Simulation summary

- a-SiO₂ (4.1 OH/nm²), reaction Mo(CO)6 → Mo(CO)5* + CO at a full inhibitor layer of 1,3-dimethylimidazol-2-ylidene (bound by IMe + H* → C5H9N2*; 0.7 per nm²), supercell area of 1.45 nm²: rev-vdW-DF2//r2SCAN+rVV10 (remark: not checked against measurements; one patch of a glass that a learned potential made; the slab has a lower form) reaction energy (from the separated reactants to the adsorbed products) -0.13 eV, reaction energy (from the separated reactants to the separated products) 0.07 eV
- bare Mo(110) surface, reaction [C5H14NSi]* + Mo(NMe2)4 → NMe2* + [C5H14NSi]Mo(NMe2)3* (Mo(NMe2)4 = tetrakis(dimethylamido)molybdenum) at a full inhibitor layer of (dimethylamino)trimethylsilane (bound by SiMe3(NMe2) → SiC5H14N* + ½ H2; 2.0 per nm²), supercell area of 1.54 nm²: optB88-vdW//r2SCAN+rVV10 (remark: not checked against measurements) reaction energy (from the separated reactants to the adsorbed products) 0.27 eV
- the reaction Ru(dmpd)2* + O* → Ru(CH3C(CH)CHC(CH2)CH3)(dmpd)* + OH* on Ru(10-15), dmpd: 2,4-dimethylpentadienyl: r2SCAN+rVV10//rev-vdW-DF2 (remark: this method puts whole depositions too far uphill) reaction energy (each species adsorbed separately) -1.25 eV
- decomposition of surface-bound CF₃C(O)O to surface-bound CF₃CO and oxygen adatom on Ir(211): r2SCAN+rVV10//rev-vdW-DF2 (remark: not checked against measurements) reaction energy (each species adsorbed separately) -0.20 eV
- the reaction CH2CHCHCH2* → CH2CHCHCH* + H* on Rh(111): rev-vdW-DF2 (remark: not checked against measurements) reaction energy (each species adsorbed separately) -0.11 eV
- reaction BC* → B* + C* on Si-terminated C54-TiSi2(111): RPBE//rev-vdW-DF2 (remark: not checked against measurements; the surface itself rearranges) reaction energy (each species adsorbed separately) 0.44 eV
- elementary step Al(CH₃)* → Al* + CH₃* on the (0001) surface of cobalt: rev-vdW-DF2 (remark: this method puts whole depositions too far uphill) reaction energy (each species adsorbed separately) 0.52 eV
- surface reaction WO(CH₃)F₃_ads → WOF₃_ads + CH₃_ads over W(110): RPBE//rev-vdW-DF2 (remark: this method puts whole depositions too far uphill) reaction energy (each species adsorbed separately) -1.25 eV
- otherwise H-covered 4H-SiC(000-1) with bilayer steps, reaction SiH2Cl* + H* → SiH2* + HCl(g) (elimination from an adsorbed fragment; the group's Cl leaves with the other site's H, and its Si atom bonds to that site) at an atom of a step's edge and the lower terrace's nearest (Si-SiH2Cl and C-H), 2.62 nm² cell: HSE06-D3(BJ)//r2SCAN+rVV10 (remark: not checked against measurements) reaction energy (to the separated products) 1.73 eV, reaction energy (to the adsorbed products, before desorption) 1.39 eV, desorption energy of the gaseous product 0.34 eV
- bare TiN(100) slab, reaction MoOF4 → MoF4* + O*, supercell area of 1.16 nm²: rev-vdW-DF2//r2SCAN+rVV10 (remark: not checked against measurements) reaction energy (from the separated reactants to the adsorbed products) -3.20 eV
- β-Si3N4(0001) with 6.0 NH2 and 6.0 NH per nm², reaction N-SiH2(NEt2)* + H → N-SiH(NEt2)* + H2 (hydrogen abstraction by a radical; following N-H* + SiH2(NEt2)2 → N-SiH2(NEt2)* + HNEt2; the grafted Si is bonded to one NH of the surface), 1.50 nm² cell: RPBE//r2SCAN+rVV10 (remark: not checked against measurements) reaction energy (from the separated reactants to the separated products) -0.79 eV, reaction energy (from the separated reactants to the adsorbed products, before desorption) -0.79 eV, desorption energy of the gaseous product 0.00 eV
- a-Ta₂O₅ (4.7 OH/nm²), reaction O-H* + Hf(NMe2)4 → O-Hf(NMe2)3* + HNMe2 (Hf(NMe2)4 = tetrakis(dimethylamido)hafnium) at a full inhibitor layer of aniline (bound by aniline + OH* → C6H6N* + H2O; 3.9 per nm²), less one molecule per cell,, supercell area of 1.27 nm²: rev-vdW-DF2//r2SCAN+rVV10 (remark: not checked against measurements; one patch of a glass that a learned potential made; the slab has a lower form) reaction energy (from the separated reactants to the adsorbed products) -1.48 eV, reaction energy (from the separated reactants to the separated products) -1.20 eV